DFT results

vdW-DF-cx gives CsLiZrF6 in P312, trigonal (ε_biax = -3% in the (0001) plane) a hole mass (harmonic mean over directions) of 2.352 m_e.